At the HSE06-D3(BJ)//r2SCAN+rVV10 level, tricarbonyl(trimethylenemethane)ruthenium adsorbed on a full inhibitor layer of 1,2-ethanedithiol (bound by ethanedithiol + NH2* → C2H5S2* + NH3; 3.4 per nm²), less one molecule per cell, on a-Si₃N₄ with 4.3 NH₂/nm² and 4.3 NH/nm² (1.16 nm² supercell) (remark: not checked against measurements; one patch of a glass that a learned potential made; the reference layer relaxed to a lower form; the slab has a lower form) shows a molecular ΔE_ads (negative for binding) of -0.83 eV. According to rev-vdW-DF2//r2SCAN+rVV10, bis(cyclopentadienyl)dimethylhafnium adsorbed on a full inhibitor layer of butanethiol (bound by BuSH → C4H9S* + ½ H2; 6.1 per nm²) on pristine W(110) (1.48 nm² supercell) (remark: not checked against measurements) has a molecular ΔE_ads (negative for binding) of -0.39 eV. At the optB88-vdW//r2SCAN+rVV10 level, the reaction O-H* + Hf(OtBu)4 → O-Hf(OtBu)3* + tBuOH (Hf(OtBu)4 = tetrakis(tert-butoxo)hafnium) on a-InGaZnO₄ (6.9 OH/nm²) (2.33 nm² supercell) (remark: r2SCAN+rVV10 missed its lab check on barriers; includes a rearrangement of the surface; one patch of a glass that a learned potential made; the adsorbed molecule has a nearly broken bond; the slab has a lower form) shows an activation energy Ea referenced to the adsorbed state of 0.18 eV. According to transition-state theory on HSE06-D3(BJ)//r2SCAN+rVV10, the reaction O-H* + Ru(tmm)(CO)3 → O-Ru(CO)3(tmm·H)* (Ru(tmm)(CO)3 = tricarbonyl(trimethylenemethane)ruthenium) at a full inhibitor layer of (dimethylamino)trimethylsilane (bound by SiMe3(NMe2) + H* → SiC3H9* + C2H7N; 2.3 per nm²), less one molecule per cell, on hydroxylated rutile SnO2(110), with 4.7 terminal OH and 4.7 bridging OH per nm² (1.29 nm² cell, gas at 10 Pa) (remark: not checked against measurements; sensitive to the slab's thickness; with estimated vibrations) has an Arrhenius activation energy of the reaction from the adsorbed state at 250 °C of 1.33 eV, a log10 k_fwd (k_fwd in s⁻¹, adsorbed reactant) at 250 °C of -0.1, a log10 of the rate constant of the reverse reaction in s⁻¹ at 250 °C of 2.2 and a log10 of the gross forward rate per site in s⁻¹ at 250 °C, not corrected for the reverse reaction of -7.2. According to transition-state theory on HSE06-D3(BJ)//r2SCAN+rVV10, the reaction Ru(acac)2(CO)2 → RuC12H14O6* (in which its C bonds to the surface's O; Ru(acac)2(CO)2 = bis(acetylacetonato)dicarbonylruthenium) on a-TiO₂ (4.1 OH/nm²) (1.46 nm² surface unit cell, gas-phase pressure of 10 Pa) (remark: r2SCAN+rVV10 missed its lab check on sticking probabilities; a lower, reacted state exists; one patch of a glass that a learned potential made; with estimated vibrations) has a log10 k_fwd (k_fwd in s⁻¹, adsorbed reactant) at 250 °C of 1.7. According to optB88-vdW//r2SCAN+rVV10, tricarbonyl(trimethylenemethane)ruthenium adsorbed on a full inhibitor layer of pinacolborane (bound by HBpin → BC6H12O2* + ½ H2; 2.5 per nm²) on pristine Ru(0001) (1.57 nm² supercell) (remark: not checked against measurements) has a molecular ΔE_ads (negative for binding) of -0.54 eV. At the transition-state theory on optB88-vdW//r2SCAN+rVV10 level, TiBr4 adsorbed on a full inhibitor layer of (dimethylamino)trimethylsilane (bound by SiMe3(NMe2) + H* → SiC3H9* + C2H7N; 2.8 per nm²), less one molecule per cell, on a-SiO₂ (4.1 OH/nm²) (1.45 nm² surface unit cell, gas-phase pressure of 10 Pa) (remark: not checked against measurements; one patch of a glass that a learned potential made; the slab has a lower form; with estimated vibrations) shows a log10(θ) at adsorption-desorption equilibrium for the intact molecule, 400 °C, reactions ignored of -8.6. At the transition-state theory on r2SCAN+rVV10 level, the reaction C5H13O2Si* + H2 → C5H14O2Si + H* at a full inhibitor layer of trimethoxy(propyl)silane (bound by Si(nPr)(OMe)3 + H* → SiC5H13O2* + CH4O; 2.0 per nm²) on amorphous WO3 with 4.1 OH per nm² (a model of tungsten's native oxide) (1.46 nm² cell, gas at 10 Pa) (remark: this method missed its lab check on layers' densities and losses; one patch of a glass that a learned potential made; the saddle covers only part of the step; with estimated vibrations) shows a log10 of the net rate per site in s⁻¹ at 150 °C, ignoring competing reactions of -26.7, a log10 of the net rate per site in s⁻¹ at 250 °C, ignoring competing reactions of -21.1, a log10 of the net rate per site in s⁻¹ at 350 °C, ignoring competing reactions of -17.4 and a log10 of the net rate per site in s⁻¹ at 450 °C, ignoring competing reactions of -14.6.